Calculated properties

PET-MAD-S 1.6+D3(BJ) (machine-learned potential) gives InScO3 in R32, no. 155 a lowest Γ-point phonon frequency excluding acoustic modes (imaginary reported as negative) of 170.4 1/cm, a κl,avg (300 K) of 11.86 W/(m·K), a lattice contribution to the thermal conductivity normal to the c axis at 300 K of 11.32 W/(m·K), a c-axis lattice thermal conductivity at 300 K of 12.92 W/(m·K) and a κl,avg (300 K, no isotope scattering) of 11.86 W/(m·K).
r²SCAN gives K6Hg3O in C2/m (at 2 GPa) a lowest Γ-point phonon frequency excluding acoustic modes (imaginary reported as negative) of 16.16 1/cm.
GGA-PBEsol predicts that NaLiMgS2 in I-4m2, no. 119 (remark: doubtful) has a lowest Γ-point phonon frequency excluding acoustic modes (imaginary reported as negative) of -60.92 1/cm.
GGA-PBEsol gives RuCu4Al5 in P4/mmm a lowest Γ-point phonon frequency excluding acoustic modes (imaginary reported as negative) of 81.25 1/cm.
r²SCAN gives BiInF4 in C2/c, no. 15 a lowest Γ-point phonon frequency excluding acoustic modes (imaginary reported as negative) of -88.22 1/cm.
GGA-PBEsol gives ScZr3 in P4/mmm, no. 123 a lowest Γ-point phonon frequency excluding acoustic modes (imaginary reported as negative) of 81.78 1/cm.
r²SCAN predicts that CdZn2S2Te in Imm2, no. 44 has a lowest Γ-point phonon frequency excluding acoustic modes (imaginary reported as negative) of 47.03 1/cm, a κl,avg (300 K) of 6.666 W/(m·K) and a κl,avg (300 K, no isotope scattering) of 6.859 W/(m·K).
GGA-PBEsol predicts that ZnTe (uniaxial strain ∥ [111]: +1.6%) has a lowest Γ-point phonon frequency excluding acoustic modes (imaginary reported as negative) of 176.8 1/cm.
PET-OMat-S (machine-learned potential) predicts that CaCuGaAl2 in I4mm has a lowest Γ-point phonon frequency excluding acoustic modes (imaginary reported as negative) of 126.3 1/cm.
r²SCAN predicts that GaAlBSb3 in Imm2, no. 44 has a lowest Γ-point phonon frequency excluding acoustic modes (imaginary reported as negative) of 59.16 1/cm, a κl,avg (300 K) of 25.51 W/(m·K) and a κl,avg (300 K, no isotope scattering) of 26.44 W/(m·K).
GGA-PBEsol predicts that LaRhAs in I41md, no. 109 ((001) in-plane biaxial strain of -0.75%) has a lowest Γ-point phonon frequency excluding acoustic modes (imaginary reported as negative) of 67.38 1/cm.
r2SCAN+rVV10 gives NbMoSeTe3 in P3m1 (+1.5% biaxial strain in the (0001) plane) a lowest Γ-point phonon frequency excluding acoustic modes (imaginary reported as negative) of 21.55 1/cm.
GGA-PBEsol gives KNa2BiO4 in I-42m a lowest Γ-point phonon frequency excluding acoustic modes (imaginary reported as negative) of 104.1 1/cm, an orientationally averaged electronic relative permittivity εr,∞ of 3.388 and a direction-averaged n(0) of 1.841.
r²SCAN predicts that Ta5Rh in P4/mmm, no. 123 ((001) biaxial strain, ε∥ = +2%, ε⊥ = 0) has a lowest Γ-point phonon frequency excluding acoustic modes (imaginary reported as negative) of 65.77 1/cm.
r²SCAN gives Co5Pt in Cmmm a lowest Γ-point phonon frequency excluding acoustic modes (imaginary reported as negative) of 131.9 1/cm.
PET-OMat-S (machine-learned potential) gives W2SiP in P4mm, no. 99 a lowest Γ-point phonon frequency excluding acoustic modes (imaginary reported as negative) of 141.8 1/cm.